Computed values

PBE run on BaSrRu2O6 (Amm2), +1% uniaxial strain along [100] finished: computed band-gap energy = 0.00 eV
SevenNet-l3i5 (machine-learned potential) run on trigonal MgHg2S3 (magnesium mercury sulfide) (P3m1) (remark: without LO-TO splitting) finished: highest phonon wavenumber at q = 0 (without LO–TO splitting) = 325 1/cm
HSE03 run on CaH4ZnO4, isolated sheet finished: computed band-gap energy = 4.13 eV
r2SCAN+rVV10 run on TiSi3O8 (Immm) (remark: doubtful: it includes the strain energy of another functional's geometry) finished: formation energy from the elements = -3.02 eV per atom
MACE-MPA-0 (machine-learned potential) run on monoclinic TaNO (C2/m), +0.8% [100] uniaxial strain finished: total energy per atom referenced to zero strain = 0.624 meV per atom, uniaxial tensile stress (negative in compression) = 1.780 GPa
PBE run on orthorhombic ZrTiVSi3 (zirconium titanium vanadium silicide) (Amm2), strained +1.5% in shear between [001] and [010] finished: average DOS within approximately ±0.2 eV of the Fermi level = 0.476 states/eV per atom
PBEsol run on monoclinic Co4Ni4Si3Ge (Pm), +2% strain along the [010] axis, no transverse cell relaxation finished: average DOS within approximately ±0.4 eV of the Fermi level = 0.807 states/eV per atom
PET-MAD-S 1.6 (machine-learned potential) run on YP (F-43m) finished: bulk modulus B0 = 58 GPa